{"compound": "NHNH adsorbed on Ru(10-11)", "method": "r2SCAN+rVV10//rev-vdW-DF2", "remark": "the same calculation in rev-vdW-DF2 missed its lab check on binding energies", "ΔG_ads (harmonic approximation, 200 °C, 10 Pa) [eV]": -2.32, "ΔG_ads (harmonic approximation, 300 °C, 10 Pa) [eV]": -2.05, "ΔG_ads (harmonic approximation, 400 °C, 10 Pa) [eV]": -1.79}
{"compound": "amorphous In-Ga-Zn oxide (In:Ga:Zn = 2:2:1)", "system": "Ga atom (bonded to 5 O; 2.70 Å from the defect) at interstitial H (charge -1; as a hydroxyl; nearest metals Zn at 2.3 Å, Zn at 2.4 Å, Ga at 2.7 Å, Zn at 2.7 Å and Ga at 2.7 Å)", "method": "LAK on r2SCAN geometries", "remark": "such values missed their lab check; a learned potential made the glass; the structure isn't a minimum in HSE06; metals trap two of the electrons, and in HSE06 such forms are almost never as stable as charge +1; the sign means little, as η is near 1", "C_Q (e²qQ/h) of ⁷¹Ga [MHz]": -21.2}
{"compound": "gaseous SiCl2(AsH3)", "system": "name: (arsine)dichlorosilicon", "method": "binary-encounter-Bethe (BEB) theory on Hartree-Fock orbitals with an ωB97M-V threshold", "remark": "not checked against measurements", "peak electron-impact total ionization cross section (TICS) [Å²]": 14.7, "electron ionization (EI) cross-section peak energy [eV]": 62}
{"compound": "elemental silicon", "space_group": "Fd-3m", "system": "in biaxial tension in (100), equal strains in the plane, free along its normal", "method": "r²SCAN", "out-of-plane strain at 19.5% biaxial strain [%]": -23.7, "out-of-plane strain at 20% biaxial strain [%]": -28.1}
{"compound": "a-InGaZnO4", "system": "Zn atom (bonded to 5 O; 3.69 Å from the defect) at an O vacancy holding two H (charge +2; as one H on metal and a hydroxyl; the missing O was bonded to 3 In and 1 Ga; nearest metals In at 2.1 Å, In at 2.2 Å, Ga at 2.3 Å, In at 2.4 Å and Ga at 3.4 Å)", "method": "LAK on r2SCAN geometries", "remark": "such values missed their lab check; a learned potential made the glass", "⁶⁷Zn NQCC (C_Q) [MHz]": -22.9}
{"compound": "GaSb", "space_group": "F-43m", "system": "shifted antiphase boundary on (110), after sliding sideways from the ideal structure", "method": "r²SCAN", "dilatation normal to the fault plane [Å]": 0.39}
{"compound": "near-interface Si dangling bond (two Si neighbors and one O neighbor) in the HfO2/nitrided SiO2 gate stack on Si(001)", "system": "0.4 Å into the Si from interface 4, the lower (001) face of Si against SiO2, total charge 0, reaction: Si• + H2 → Si-H + H", "method": "HISS", "remark": "one path at one site in one model; the released atom ends up bonded, not free; more than one step, with one saddle converged; the same calculation in HSE06 missed its lab check", "forward activation energy [eV]": 0.97}
{"compound": "β-Si3N4", "space_group": "P63/m", "system": "C on N's site next to a vacancy of N, charge +1, spin 1/2, on the N site with 3 Si at a mean 1.74 Å and the N site with 3 Si at a mean 1.74 Å, about C1 symmetry, nucleus: Si with 3 N at 1.73 to 1.75 Å and 1 C at 1.82 Å, 1.82 Å from the atom with the most spin", "method": "PBEsol on HSE06 geometries", "remark": "this charge is never the stable one; the isotropic part lacks core polarization", "Si-29 contact hyperfine constant [MHz]": 26.9, "A_dip(²⁹Si) (A∥ = A_iso + 2A_dip) [MHz]": -0.94}
{"compound": "baddeleyite-type hafnium(IV) oxide", "system": "Y replacing Hf, charge +1, spin 1, about C1 symmetry, nucleus: O with 2 Hf at 2.04 to 2.25 Å and 1 Y at 2.27 Å, 2.81 Å from the atom with the most spin", "method": "HSE06", "remark": "a lower, rearranged state exists", "¹⁷O A_iso [MHz]": -31.3, "electron–nuclear dipolar coupling constant T for ¹⁷O (A∥ = A_iso + 2T) [MHz]": -37.3, "¹⁷O quadrupolar coupling constant CQ [MHz]": -8.35, "EFG asymmetry parameter η": 0.09, "Voronoi atomic spin population ρ [electrons]": 0.520, "atomic s spin population ρs (PAW sphere) [electrons]": 0.011}
{"compound": "Y-doped rocksalt AlN with 16.7% of the cation sites substituted", "system": "stress-free, one quasi-random Al40Y8N48 cell", "method": "PBEsol", "remark": "the same calculation in r2SCAN+rVV10 missed its lab check", "total energy relative to the wurtzite structure [meV per formula unit]": 181.6}
{"compound": "gaseous W(NtBu)2F2", "method": "PBE0-D3(BJ)", "d(W-N), centre to ligand [Å]": 1.735, "d(W-F), centre to ligand [Å]": 1.872, "intrinsic atomic orbital charge on the central W [e]": 1.76, "net atomic charge of the central tungsten atom by Bader partitioning [e]": 2.74}
{"compound": "the fcc Cu(111) / Al2Mo-terminated R-3c Al5Mo(0001) junction", "system": "listed from the bottom up, matched at 4:1 surface cells, strained by up to 1.6%, each crystal's close-packed rows turned from the last one's by 28°", "method": "r²SCAN", "remark": "an idealized interface", "interface plane spacing, Cu (lower) / Al5Mo (upper) [Å]": 2.19, "shortest Cu-Al distance between the lower Cu and the upper Al5Mo [Å]": 2.49, "shortest Cu-Mo distance between the lower Cu and the upper Al5Mo [Å]": 2.49}
{"compound": "CuCl(ads) on θ-CuAl2(001) (Al-term., 4.1 CH3/nm² preadsorbed)", "system": "1.46 nm² cell", "method": "r2SCAN+rVV10//rev-vdW-DF2", "remark": "the same calculation in rev-vdW-DF2 missed its lab check on clean surfaces; the surface itself rearranges; an adsorbed state may be short-lived; it may split as it lands", "adsorbate binding energy (negative = attractive) [eV]": -3.83, "change in E_ads with respect to the pristine surface (positive = less strongly bound) [eV]": -0.19}
{"compound": "Si0.5Ge0.5(100)-(2×1), with one H on each dimer atom, then modified (H replaced by F: 1.6 per nm²)", "system": "recoil ejection of F from the surface, kick along the outward normal to the F atom, which has 1 F-Si bond to the surface and is outermost, 1.22 nm² cell at 0 K, one trajectory after a recoil of 6.783 eV", "method": "r2SCAN molecular dynamics", "outward z-displacement of F at time 6.78 fs [Å]": 0.53, "outward z-displacement of F at time 14.9 fs [Å]": 1.06, "outward z-displacement of F at time 23.9 fs [Å]": 1.54, "outward z-displacement of F at time 35.9 fs [Å]": 2.04, "outward z-displacement of F at time 49.4 fs [Å]": 2.51, "outward z-displacement of F at time 65.9 fs [Å]": 3.02}
{"compound": "single Ta atom on freestanding 1H-TaS2 monolayer with an S divacancy formed by removing the top and bottom S atoms of one column", "system": "where it lands", "method": "rev-vdW-DF2", "Hirshfeld-partitioned spin magnetization on Ta [μ_B]": 0.00, "total magnetization [μ_B]": 0}
{"compound": "dipalladium silicide", "space_group": "P-62m", "system": "0.2 at.% excess Si", "method": "RPBE + dilute-defect thermodynamics", "remark": "the same calculation in r2SCAN missed its lab check on diffusion in compounds; a lower path may exist; may depend on the cell's size; the crystal distorts easily, so it may depend on the cell", "effective activation energy for divacancy-mediated diffusion in the basal plane at 300 °C (formation + migration) [eV]": 2.99}
{"compound": "N-terminated rock-salt TiN(111) / bcc W(110) junction", "system": "listed from the bottom up, matched at 9:10 surface cells, strained by up to 0.9%, close-packed rows parallel", "method": "RPBE", "remark": "the same calculation in r2SCAN missed its lab check; an idealized interface", "interfacial work of adhesion between the TiN underlayer and the W overlayer [J m-2]": 3.74}
{"compound": "amorphous InZnO_x (In/Zn = 1/5)", "system": "Zn atom (bonded to 4 O; 3.61 Å from the defect) at an O vacancy holding one H (charge +1; as H on metal; the missing O was bonded to 4 Zn; nearest metals Zn at 2.0 Å, Zn at 2.1 Å, Zn at 2.2 Å, Zn at 2.6 Å and Zn at 3.6 Å)", "method": "r²SCAN", "remark": "such values missed their lab check; a learned potential made the glass; includes a lasting rearrangement of the glass", "⁶⁷Zn NQCC (C_Q) [MHz]": 23.3, "EFG asymmetry parameter η": 0.31}
{"compound": "one Sn atom filling a single Nb vacancy 1.2 Å beneath the Si-terminated (10-12) facet of NbSi2", "system": "Sn relaxes off the site", "method": "rev-vdW-DF2", "remark": "this method missed its lab check on pure metals", "substitutional defect formation energy with chemical potentials from solid α-Sn and solid Nb [eV]": 1.55, "E_seg (vs. equivalent site 4.1 Å deep, negative when this site is preferred) [eV]": -2.96}
{"compound": "AlCl3 adsorbed on bare α-Al2O3(0001)", "system": "coverage 0.73 per nm², intact", "method": "RPBE-D3//r2SCAN+rVV10", "remark": "not checked against measurements; counts from the monomer, though the vapour can be largely dimers", "electronic adsorption energy ΔE_ads, exothermic negative [eV]": -5.08}
{"compound": "single gas-phase pair of neutral Na and Y atoms", "system": "lowest electronic state found, relative to the separate atoms", "method": "scalar-relativistic PBE0", "remark": "not checked against measurements", "interatomic potential at 0.2 Å [eV]": 8172.6, "interatomic potential at 0.25 Å [eV]": 5107.8, "interatomic potential at 0.3 Å [eV]": 3335.7, "interatomic potential at 0.35 Å [eV]": 2274.6, "interatomic potential at 0.4 Å [eV]": 1616.8, "interatomic potential at 0.45 Å [eV]": 1190.3}
{"compound": "amorphous HfO2 film on a monolayer of MoS2", "system": "O atom (bonded to 4 Hf at 2.12 to 2.43 Å; 3.1 Å into the amorphous HfO2 from the interface) in a stack", "method": "r2SCAN ΔSCF on HSE06+D3(BJ) geometries", "remark": "atoms' shifts narrowly missed their lab check; one small model of the interface", "oxygen 1s binding energy minus its average over the interior of the amorphous HfO2 layer [eV]": 0.01}
{"compound": "clean Mo(110) surface", "system": "reaction MoO2Br2 → MoO2Br2* (between the inhibitors) at a full inhibitor layer of bis(dimethylamino)dimethylsilane (bound by SiMe2(NMe2)2 → SiC6H17N2* + ½ H2; 2.0 per nm²), 1.54 nm² cell, gas at 10 Pa", "method": "transition-state theory on optB88-vdW//r2SCAN+rVV10", "remark": "not checked against measurements; from a constrained structure, not a true saddle; the adsorbed precursor is ionized, so this holds only at about one per cell; the inhibitors move aside, over an unknown barrier; the top may be a constrained point on the way into the layer; with estimated vibrations", "base-10 logarithm of the per-site net rate in s⁻¹ at 250 °C, assuming no competing reactions": 4.1, "base-10 logarithm of the per-site net rate in s⁻¹ at 400 °C, assuming no competing reactions": 4.1, "base-10 logarithm of the per-site net rate in s⁻¹ at 550 °C, assuming no competing reactions": 4.0}
{"compound": "YIrSn", "space_group": "Pnma", "system": "r2SCAN structure, axes b < a < c", "method": "HSE06 + Boltzmann transport with a constant relaxation time", "remark": "the same calculation in r2SCAN missed its lab check on Hall coefficients for a constant mean free path; a component's sign depends on the scattering that is assumed; so anisotropic that a polycrystal's value can lie far from the mean", "ordinary low-field Hall coefficient RH for B ∥ a at 295 K (negative for electrons) [×10⁻¹⁰ m³/C]": 7.84, "ordinary Hall coefficient for B ∥ b and ωcτ ≪ 1 at 295 K (RH < 0 for electrons) [×10⁻¹⁰ m³/C]": 3.02, "295 K low-field ordinary Hall coefficient (B along c, electrons negative, holes positive) [×10⁻¹⁰ m³/C]": 2.73, "orientationally averaged weak-field ordinary Hall coefficient at 295 K [×10⁻¹⁰ m³/C]": 4.53}
{"compound": "Al3Sc(111) slab with one As atom substituted at the Al site 4.9 Å below its Al/Sc-terminated surface", "method": "rev-vdW-DF2", "remark": "this method missed its lab check on pure metals", "ΔE_sub (As from AsH3(g) − 3/2 H2(g), Al to Al(s)) [eV]": -0.89}
{"compound": "single gas-phase pair of neutral Ne and Sr atoms", "system": "lowest electronic state found, spin-unrestricted", "method": "scalar-relativistic PBE0", "remark": "unlike r2SCAN's", "number of spin-up minus spin-down electrons with the atoms 0.3 Å apart": 2, "number of spin-up minus spin-down electrons with the atoms 0.35 Å apart": 2, "number of spin-up minus spin-down electrons with the atoms 0.4 Å apart": 2, "number of spin-up minus spin-down electrons with the atoms 0.45 Å apart": 2, "number of spin-up minus spin-down electrons with the atoms 0.5 Å apart": 2, "number of spin-up minus spin-down electrons with the atoms 0.6 Å apart": 2}
{"compound": "amorphous In-Ga-Zn oxide (In:Ga:Zn = 4:1:1)", "system": "O atom (bonded to 1 In, 2 Ga and 1 Zn at 1.87 to 2.23 Å), defect-free, quenched sample 1", "method": "HSE06 on r2SCAN geometries", "remark": "such values missed their lab check; a learned potential made the glass", "¹⁷O quadrupole coupling constant (C_Q) [MHz]": 3.38}
{"compound": "AuCu3-type YPd3", "system": "r2SCAN structure", "method": "r2SCAN + spin-orbit coupling + Boltzmann transport with a constant mean free path", "remark": "the same calculation in r2SCAN missed its lab check", "ordinary low-field Hall coefficient RH at 295 K (negative for electrons) [×10⁻¹⁰ m³/C]": 1.43}
{"compound": "interstitial hydrogen near the interface between SiO2 and Si(110)", "system": "0.0 Å into the Si from interface 2, bonded to 1 O at charge +1, bonded to 1 Si at charge -1", "method": "TASK", "remark": "one site in one model; a metastable level in HSE06; its depth differs with its charge; the same calculation in HSE06 missed its lab check", "defect level (+1/0) above EV of silicon [eV]": 0.56}
{"compound": "gas-phase dissociative electron attachment e⁻ + AlCl(NEtMe) → AlCl + NEtMe⁻", "method": "CCSD(T)//ωB97X-D3(BJ)", "remark": "not checked against measurements", "thermodynamic threshold (T = 0 K) [eV]": 1.27}
{"compound": "AlH2Cl* → AlH2* + Cl* on Cu(111)", "method": "r2SCAN+rVV10//rev-vdW-DF2", "remark": "this method puts whole depositions too far uphill", "surface reaction energy ΔE, each adsorbate in its own cell [eV]": 0.39}
{"compound": "TiN(111), with a full layer of NH in the places of the next N", "system": "reaction N-H* + HfCl4 → N-HfCl3* + HCl (first ligand exchange), 0.93 nm² cell", "method": "transition-state theory on rev-vdW-DF2//r2SCAN+rVV10", "remark": "r2SCAN+rVV10 missed its lab check on barriers", "log₁₀ of the first-order rate constant for reaction from the adsorbed state, in s⁻¹, at 100 °C": 9.8, "log₁₀ of the first-order rate constant for reaction from the adsorbed state, in s⁻¹, at 200 °C": 10.5, "log₁₀ of the first-order rate constant for reaction from the adsorbed state, in s⁻¹, at 300 °C": 11.0, "log₁₀ of the first-order rate constant for reaction from the adsorbed state, in s⁻¹, at 400 °C": 11.3}